Simulation summary

Task: estimate the HSE result for Al₄PAs₃ (space group Pmm2, orthorhombic).
Answer: calculated widest gap near the Fermi level 2.021 eV and calculated gap between filled and empty levels 2.021 eV